DFT results

Calculations on TiCu2Pt (P4mm) with LDA yield a DOS within ~0.2 eV of E_F of 0.799 states/eV per atom and a mean magnitude of the group velocity on the Fermi surface of 3.178 10⁵ m/s.

With r2SCAN+D3(BJ)-ATM+SOC, we obtain for tetragonal AlAu4Mg3 (P4/mmm) a DOS within ~0.2 eV of E_F of 0.269 states/eV per atom.

With HISS+SOC, we obtain for rock-salt hafnium monocarbide (+3% equibiaxial strain in (111), other strain components zero) a DOS within ~0.2 eV of E_F of 0.091 states/eV per atom, a strain energy E_s of 42.66 meV per atom and an avg. in-plane stress (+ = tension) of 17.33 GPa.

Calculations on trigonal W3Ti2TaC3 (P3m1) with WC yield a DOS within ~0.2 eV of E_F of 0.445 states/eV per atom.

With r2SCAN, we obtain for hexagonal magnesium germanide (P-62m) a DOS within ~0.2 eV of E_F of 0.187 states/eV per atom.

Calculations on Ni3Si (Pm-3m) with AM05 yield a DOS within ~0.2 eV of E_F of 0.550 states/eV per atom and a mean magnitude of the group velocity on the Fermi surface of 1.495 10⁵ m/s.

Calculations on tetragonal Fe2CdSiP (I4mm) with vdW-DF-cx (remark: doubtful: the average over energy may be far from the value at the Fermi level itself, and can even change the other way) yield a DOS within ~0.2 eV of E_F of 0.820 states/eV per atom.

With HSE06, we obtain for V4SiC2S (P-6m2) (on the lattice of Ti4SiC2S) a DOS within ~0.2 eV of E_F of 0.543 states/eV per atom.